Computed values

According to RPBE, a lone Cu adatom on the Ir-alloyed Mo(110) surface, with Ir in 25% of top-layer sites (remark: not checked against measurements; the added element's arrangement is assumed) has an Ed (hopping, easiest direction) of 0.343 eV.
According to scalar-relativistic MP2, a pair of neutral Ti and Kr atoms in vacuum (lowest electronic state found, head-on collision, by centre-of-mass energy) (remark: not checked against measurements) has a distance of closest approach at 1 eV of 2.398 Å, a distance of closest approach at 3 eV of 2.029 Å, a distance of closest approach at 10 eV of 1.687 Å, a distance of closest approach at 30 eV of 1.381 Å, a distance of closest approach at 100 eV of 1.064 Å and a distance of closest approach at 300 eV of 0.807 Å.
According to rev-vdW-DF2, gaseous In2(C2H7N2)2(Me)4 in the saturated vapor over solid In2(C2H7N2)2(Me)4 (C2H7N2 has SMILES CN(C)[NH-]) (molecular crystal, space group P-1, 1 formula unit per primitive cell, hypothetical packing copied from the Ga analogue) (remark: this method missed its lab check on differences between like compounds; melting and decomposition are ignored; this method overstates metal-organics' vapor pressures, on average over tenfold; the real compound may be bridged, and far less volatile; this functional's sublimation energies depend on the pseudopotentials) has a mole fraction at the temperature giving a vapor pressure of 1 Torr of 1.
At the HSE06 on r2SCAN geometries level, a Zn atom (bonded to 4 O; 3.86 Å from the defect) at an O vacancy holding one H (charge +1; as H on metal; the missing O was bonded to 2 Ga and 2 Zn; nearest metals Zn at 1.6 Å, Zn at 2.2 Å, Ga at 2.3 Å, Ga at 2.6 Å and Ga at 3.5 Å) in a-InGaZnO₄ cooled at a rate of 3 × 10¹² K/s (remark: such values missed their lab check; a learned potential made the glass) shows a QCC C_Q for Zn-67 of 28.7 MHz.
At the r2SCAN+rVV10 level, a free-standing (101) slab of polar orthorhombic (Pca21) ZrO₂ with 8 cation layers (polar axis c, with 2 × (O replaced by 2 F) on each face per 37 Å² cell) (remark: not checked against measurements; it may have no barrier to the lower form; only metastable) shows an average cation Bader charge in cation layer 1 (counted from the positive polar surface) of 2.70 e, an average cation Bader charge in cation layer 2 (counted from the positive polar surface) of 2.71 e, an average cation Bader charge in cation layer 3 (counted from the positive polar surface) of 2.69 e, an average cation Bader charge in cation layer 4 (counted from the positive polar surface) of 2.68 e, an average cation Bader charge in cation layer 5 (counted from the positive polar surface) of 2.69 e and an average cation Bader charge in cation layer 6 (counted from the positive polar surface) of 2.67 e.
According to HSE06 hybrid DFT, an O vacancy near the (0001)-oriented 4H-SiC/Al₂O₃ interface (5.9 Å into the amorphous Al2O3 from interface 1, the Si face, (0001), of 4H-SiC against Al2O3, at a site bonded to 3 Al) (remark: one site in one model; a metastable level; includes a wider rearrangement of the stack; not converged with the cell's size; this method missed its lab check) has a vertical transition level for charge +1 to 0 above the VBM of 4H-SiC of 2.89 eV, a structural relaxation energy after vertical charging, q = +1 to q = 0 of 1.49 eV, a vertical transition level for charge 0 to +1 above the VBM of 4H-SiC of -0.05 eV, a structural relaxation energy after vertical charging, q = 0 to q = +1 of 1.46 eV and a ΔQ (+1/0) of 2.8 amu^½ Å.
According to HSE06 hybrid DFT, an As atom with a dangling bond and two back bonds to Ga near the boundary between Al₂O₃ and As-terminated (001) GaAs (0.7 Å into the GaAs from interface 1, the upper As-terminated (001) face of GaAs against Al2O3) (remark: one site in one model) has a spin-only total magnetic moment of the supercell, charge state 0 of 1 μ_B, a shortest bond distance from the As atom, to a neighbouring Ga, charge state 0 of 2.442 Å, an IAO-based partial atomic charge on As at total charge 0 of -0.22 e and a largest atomic Hirshfeld spin population, on As, charge state 0 of 0.43 μ_B.
At the r2SCAN+rVV10 level, the reaction Hf(OiPr)4 → Hf(OiPr)3* + OiPr* (Hf(OiPr)4 = tetraisopropoxohafnium) at a full inhibitor layer of butanethiol (bound by BuSH → C4H9* + S* + ½ H2; 2.7 per nm²), less one molecule per cell, on clean (110) surface of tungsten (1.48 nm² cell) (remark: not checked against measurements; the inhibitors move aside, over an unknown barrier) shows an energy of the adsorbed products relative to the separated reactants of -1.42 eV.
At the ωB97M(2)//PBE0-D3(BJ) level, the gas-phase reaction NbH3Cp2 → NbH3Cp + Cp (remark: not checked against measurements) shows an enthalpy change for the reaction at 298 K of 496.5 kJ/mol.
According to a mean-field microkinetic model on rev-vdW-DF2 (worse than guessing on published processes), thermal ALD of MoSi₂ on Si-terminated tetragonal MoSi₂(112) using MoF₆ and then SiH₃CH₃ (doses: 10 Pa for 2 s then 100 Pa for 10 s, with 5 s purges) (remark: this model missed its lab check; some by-products' volatility is assumed; saturation is unsure, as dense layers rebuild the surface; no growth of MoSi2; that may be false, as this functional puts deposition too far uphill; not yet steady) has a net Mo atom uptake per ALD cycle at 100 °C of 0.00 atoms/nm² and a net Si atom uptake per ALD cycle at 100 °C of -0.034 atoms/nm².
According to ωB97M-V//r2SCAN+rVV10, the reaction O-SiMe2(NMe2)* + H2O → O-SiMe2(OH)* + HNMe2 (co-reactant's ligand exchange; following O-H* + SiMe2(NMe2)2 → O-SiMe2(NMe2)* + HNMe2; the grafted Si is bonded to one O of the surface) on hydroxylated (101) surface of α-cristobalite SiO₂, 4.9 OH nm⁻², all single silanols (1.63 nm² cell) (remark: not checked against measurements) has an adsorption energy before reaction, E(adsorbed) − E(separated) of -0.69 eV, a reaction energy from separated reactants to separated products of -0.16 eV, an E(separated products, best site found) − E(separated reactants) of -0.47 eV, a ΔE_rxn from the separated reactants to the adsorbed products, prior to desorption of -0.45 eV and an energy of desorption of the gaseous product of 0.28 eV.
According to RPBE, Ti at the (11-24)[1-100] symmetric tilt grain boundary in hcp Ru (one solute atom per 0.65 nm²) (remark: the same calculation in r2SCAN missed its lab check) has a solute segregation energy to the lowest-energy site from a substitutional site in bulk Ru (negative if bound) of -0.38 eV.
According to HSE06 at r2SCAN's lattice, substitutional phosphorus on the hafnium site (P_Hf) in monoclinic hafnium dioxide in P2₁/c (charge +1, C1 symmetry, local vibrational mode: the highest of 4) (remark: its lab check passed, but had no case like this) has a harmonic vibrational frequency of 1055 cm^-1.
At the LAK on r2SCAN geometries level, an In atom (with a share of the trapped electrons; neighbours O at 2.12, 2.12, 2.32 and 2.50 Å; nearest metal Ga at 2.71 Å; 1.69 Å from the defect) at an O vacancy (charge 0; the missing O was bonded to 3 In and 1 Ga; nearest metals In at 1.7 Å, Ga at 1.7 Å, In at 2.6 Å, In at 2.8 Å and In at 3.5 Å) in amorphous In-Ga-Zn oxide (In:Ga:Zn = 3:1:1) (remark: such values missed their lab check, which had only other elements; a learned potential made the glass; the sign means little, as η is near 1) shows a QCC C_Q for In-115 of 270 MHz and a ηQ of 0.93.
According to HSE06 hybrid DFT, F on O's site next to F on O's site in alpha-Al2O3 in R-3c (in its lowest form at each charge) (remark: the pair may not be bound; its two charges lie on unlike sites or axes; not checked against measurements) has an ε(+2/0) − E_VBM at ΔV/V = -1.5% (hydrostatic) of 6.706 eV, an ε(+2/0) − E_VBM at ΔV/V = +1.5% (hydrostatic) of 6.554 eV, an ε(+2/0) − E_VBM at -2% biaxial (001) strain of 6.827 eV, an ε(+2/0) − E_VBM at +2% biaxial (001) strain of 6.187 eV, a CTL (+2/0) from the valence band edge at -1% strain, [100] uniaxial loading, most favourable orientation of 6.651 eV and a CTL (+2/0) from the valence band edge at +1% strain, [100] uniaxial loading, most favourable orientation of 6.545 eV.
At the HSE06 hybrid DFT level, substitutional platinum on the aluminum site (Pt_Al) in wurtzite aluminum nitride shows a most positive stable charge of 2 e and a q_min (lowest stable charge state) of -3 e.
At the B3LYP-D4/C-PCM level, the aqueous oxidation of the Si-Si bond of SiH3-SiH3 (a cluster model of silicon) by peracetic acid (3 further explicit waters, etchant at 1 mol/L, one-step oxidation) (remark: this method missed its lab check) shows a free-energy increase ΔG at 25 °C between the two states identified by ωB97M-V as setting the barrier of 107.1 kJ/mol.
At the r2SCAN+rVV10 on rescaled PBEsol geometries level, the step along [1-10] on the (110) surface of nickel monoaluminide (NiAl) in Pm3̄m (unreconstructed, one layer high, from the vicinal (2 2 -1) surface with terraces 5.7 Å wide, second lowest-energy edge termination in PBEsol at midway chemical potentials, whose least coordinated atom is Ni with 7 neighbours, with 0.5 fewer Al atoms per period than the crystal and its terraces would have) (remark: such dipoles came out smaller than the few measured ones) shows a step dipole per period along the edge (positive values lower the work function) of 0.111 D.
At the HSE06 on r2SCAN geometries level, an In atom (bonded to 6 O; 3.76 Å from the defect) at interstitial H (charge +1; as a hydroxyl; nearest metals Ga at 2.4 Å, Zn at 2.5 Å, Zn at 2.6 Å, Zn at 2.8 Å and Ga at 2.9 Å) in amorphous In-Ga-Zn oxide (In:Ga:Zn = 1:1:2) (remark: such values missed their lab check, which had only other elements; a learned potential made the glass) shows a QCC C_Q for In-115 of 172 MHz.
At the transition-state theory on r2SCAN+rVV10 level, one Ar atom in a-Si:H with 10 at.% H (H₁₂Si₁₀₈ model) (at one cell's bottleneck, in a ring of 11 Si atoms, centred 1.8 Å from the nearest atom of the undisturbed glass, closest contact Ar to H 2.40 Å) (remark: not checked against measurements; a learned potential made the glass; bonds of the glass change; uncertain by an order of magnitude or more; a real film may be far more permeable) shows a decimal logarithm of the permeability P (mol m⁻¹ s⁻¹ Pa⁻¹) of that simulation cell in the dilute-gas limit at 25 °C of -85.7, a decimal logarithm of the permeability P (mol m⁻¹ s⁻¹ Pa⁻¹) of that simulation cell in the dilute-gas limit at 200 °C of -59.3 and a decimal logarithm of the permeability P (mol m⁻¹ s⁻¹ Pa⁻¹) of that simulation cell in the dilute-gas limit at 400 °C of -45.9.
According to DD-PBE0 on HSE06 geometries, substitutional antimony on the silicon site (Sb_Si) in sinoite (disilicon dinitride oxide) (charge 0, spin 1/2, about C1 symmetry, nucleus: N with 2 Si at 1.71 to 1.72 Å and 1 Sb at 2.02 Å, 2.02 Å from the atom with the most spin) has a ¹⁴N isotropic hyperfine coupling constant of 6.94 MHz, a nitrogen-14 anisotropic hyperfine parameter (A∥ − a)/2 of 1.01 MHz, an e²Qq/h (¹⁴N) of -2.87 MHz and a Voronoi atomic spin population ρ of 0.016 electrons.
According to rev-vdW-DF2, *CH₂NC(CH₃)NC → *CHNC(CH₃)NC + *H over Ni(111) (remark: not checked against measurements) has a reaction energy with each species adsorbed separately of -0.18 eV.
According to scalar-relativistic r2SCAN, an isolated pair of neutral Rb and Sr atoms (lowest electronic state found, relative to the separate atoms) (remark: not checked against measurements) has an E_int at R = 2.2 Å of 4.943 eV, an E_int at R = 2.4 Å of 3.053 eV, an E_int at R = 2.6 Å of 1.994 eV, an E_int at R = 2.8 Å of 1.352 eV, an E_int at R = 3 Å of 0.935 eV and an E_int at R = 3.25 Å of 0.602 eV.
At the ωB97M-V//PBE0-D3(BJ) level, the gas-phase reaction OCHNCO → HCO + NCO (remark: not checked against measurements) shows an enthalpy change for the reaction at 298 K of 389.7 kJ/mol.